Computed values

| crystal | symmetry | system | theory | remark | result |
|---|---|---|---|---|---|
| GaInSTe3Zn | P1, no. 1 | (0 0 1) slab, terminated by a half layer of Ga, with Te beneath, from the bulk band edges | r2SCAN+rVV10 | - | ionization energy 5.82 eV |
| InLaPt4 | F-43m, no. 216 | (1 1 0) slab, LaPt2In-terminated, with 2 Pt beneath and, on the other side, terminated by 2 Pt, with LaPt2In beneath | r2SCAN | - | mean surface energy 1.29 J/m²; mean tensile surface stress averaged over directions 1.5 N/m |
| Ca2NiPtO6 | C2/m | - | r2SCAN | - | theoretical least direct gap 0.18 eV; theoretical band gap with spin-orbit coupling 0.09 eV |
| AlLaPt | Pnma, no. 62 | (1 0 1) slab, La-terminated, with Pt beneath | r2SCAN | - | work function 2.47 eV |
| Ca6O8Sn | Fm-3m, no. 225 | V_O defect, 24e site (0.22, 0, 0) | HSE06 | further charges may be stable | transition level above valence band (+2/+1) 2.59 eV; transition level below conduction band (+2/+1) 2.32 eV; transition level above valence band (+1/0) 2.96 eV; transition level below conduction band (+1/0) 1.95 eV |
| half-Heusler NiSnTi | - | (1 1 1) slab, Ti-terminated, with Ni beneath, from the bulk band edges | HSE06 | - | electron affinity 3.39 eV |
| GaS9Y5 | P-1, no. 2 | (0 1 0) slab, Y-terminated, with Ga beneath, from the bulk band edges | r2SCAN+rVV10 | - | electron affinity 2.63 eV |
| cubic perovskite NbO3Sr | Pm-3m, no. 221 | isolated Cu solute atom | r2SCAN | it replaces Nb; with a chemical potential of -0.12 eV for the replaced atom | heat of solution from its element 2.53 eV |
| Be2MgS3 | Cc, no. 9 | (0 1 0) slab, MgBeS-terminated, with S beneath, from the bulk band edges | r2SCAN | - | electron affinity 2.68 eV |
| β-Ga2O3 | C2/m | Ca on Ga's site next to Cl on O's site | HSE06 | - | binding energy (positive if they attract) (Fermi level at the host's own trapped hole's level) 0.09 eV; binding energy (positive if they attract) (Fermi level at mid-gap) 0.49 eV; binding energy (positive if they attract) (Fermi level at the conduction band's bottom) 0.49 eV; binding energy (positive if they attract) (between neutral defects) 3.90 eV |
| IrSSi | P21/c, no. 14 | electron self-trapping | r2SCAN | no self-trapped carrier was found | trapping energy 0.00 eV |
| 2H-BaNiO3 | - | Cl_O defect, growth conditions giving the lowest defect formation energy | r2SCAN with HSE06 band edges | further charges may be stable | formation energy with Fermi level at valence band top (charge +1) 0.31 eV; formation energy with Fermi level at valence band top (charge 0) 2.27 eV |